Calculated properties

Formula	Symmetry	Method	Remark	Result
PbSb2O6 (10-11) grown on hexagonal CdS (10-10)	-	r2SCAN+rVV10 with HSE06 band edges	-	valence offset (film less substrate) -0.490 eV; conduction offset (film less substrate) 0.533 eV
PbI2 (0001) [4H polytype] grown on LaBr3 (10-10)	-	r2SCAN+rVV10 with HSE06 band edges	-	valence offset (film less substrate) 0.977 eV; conduction offset (film less substrate) -1.23 eV
ZnTe (100) on top of hexagonal CdS (10-10)	-	r2SCAN+rVV10	-	work of separation 0.428 J/m²; shortest distance across 2.31 Å; interface dipole -0.392 eV
CaHfO3/AgNbO3, (001) orientation, at the in-plane lattice constant of SrTiO3	-	a dielectric-dependent hybrid+SOC	this method failed a lab check: barrier for electrons	electron barrier from the first layer into the second -3.30 eV
YHSe	P6_3/mmc	DFT (r2SCAN)	-	bulk modulus 86 GPa
CuAl (001) on a K2Te (111) substrate	-	r2SCAN+rVV10 with HSE06 band edges	this method failed a lab check: a barrier's change between two metals on one substrate	electron barrier 0.525 eV; hole barrier 2.26 eV
Ta2GaC (0001) on top of SrO (100)	-	r2SCAN+rVV10	-	shortest distance across 2.09 Å; interface dipole 4.62 eV
TiN (100) on top of CrB (010)	-	r2SCAN+rVV10	-	work of separation 5.80 J/m²; shortest distance across 1.98 Å; contact potential -1.44 eV
V/GaP (001) Schottky contact	-	DFT (r2SCAN)	-	interface energy -0.273 J/m²
K (111) on top of CuAl2 (110)	-	r2SCAN+rVV10	-	work of separation 0.989 J/m²; shortest distance across 3.27 Å; contact potential -2.26 eV
NdOCl (001) grown on GaAs (100)	-	r2SCAN+rVV10 with HSE06 band edges	4f levels left out	valence offset (film less substrate) -3.22 eV; conduction offset (film less substrate) 1.41 eV
HfSiS (001) on top of LaOCl (001)	-	r2SCAN+rVV10	this method failed a lab check: work of separation	work of separation 0.231 J/m²
P-3m1 MgCl2(0001) on P63/m LaBr3(10-11)	-	r2SCAN+rVV10	-	work of separation 0.123 J/m²; shortest distance across 3.47 Å; interface dipole -0.0101 eV
Fm-3m BaO(100) on I4/mmm Sm2O2Te(101), fit 2	-	r2SCAN+rVV10 with HSE06 band edges	4f levels left out	valence offset (film less substrate) -1.52 eV; conduction offset (film less substrate) -0.318 eV
1L-Bi2Te2Se/1L-antimonene	-	HSE06 with r2SCAN's spin-orbit shift	unreliable, as it has next to no gap	theoretical lower sheet's gap 1.47 eV
K2Te (111) grown on AgGaS2 (103)	-	r2SCAN+rVV10 with HSE06 band edges	-	valence offset (film less substrate) 0.692 eV; conduction offset (film less substrate) 1.20 eV